Crystal	Symmetry	Case	Method	Remark	Initial-state Al 2p BE shift vs. pristine bulk (one atom, 1.6 Å from defect center) [eV]	Initial-state Al 2p BE shift vs. pristine bulk (one atom, 1.8 Å from defect center) [eV]	Initial-state Al 2p BE shift vs. pristine bulk (one atom, 2.2 Å from defect center) [eV]	Initial-state Al 2p BE shift vs. pristine bulk (one atom, 2.4 Å from defect center) [eV]	Initial-state Al 2p BE shift vs. pristine bulk (one atom, 2.9 Å from defect center) [eV]	Initial-state Al 2p BE shift vs. pristine bulk (one atom, 3.6 Å from defect center) [eV]
α-Al2O3	R-3c	F on O's site, charge -1	r2SCAN	such values missed their lab check, which had only other elements	-0.38	-0.24	-0.44	-0.90	-0.38	-0.70